DFT results

| crystal | space group | case | functional | result | observed |
|---|---|---|---|---|---|
| rhombohedral Ba3Gd2Sc2O9 | R32 | - | r²SCAN | largest atomic moment 6.82 μB; magnetisation 0.00 T; lead of parallel spins over the best other order -4 meV per magnetic atom | - |
| rhombohedral KPF6 | R-3m | - | r2SCAN0 | energy of formation -3.12 eV per atom | KPF6 (phase not stated): formation enthalpy -2350.6 kJ/mol |
| KNiF4 | Cmcm | transition: Néel | r2SCAN+U fit to orders, Monte Carlo | Néel temperature by the fit to orders 100 K | - |
| GdIr4B4 | P42/n | - | PBE | density 13.81 g/cm³; energy above competing phases -54 meV/atom; cohesive energy 7.01 eV/atom; states at Fermi level 0.25 per eV per atom | - |